Computed values

DFT-r2SCAN run on hexagonal WO3 (#191), platinum replacing tungsten (PtW), dopant: Pt, 11.1% finished: length of lattice vector a = 7.384 Å, unit-cell parameter c = 3.793 Å, average distance from the impurity site to the 6 nearest atoms = 1.917 Å, change in average atomic volume = -0.084 %
DFT-r2SCAN run on MoNi3 (#194), rhenium replacing molybdenum (ReMo), 1 out of 6 finished: length of lattice vector a = 5.032 Å, unit-cell parameter c = 4.215 Å, average distance from the impurity site to the 12 nearest atoms = 2.527 Å, change in average atomic volume = -0.243 %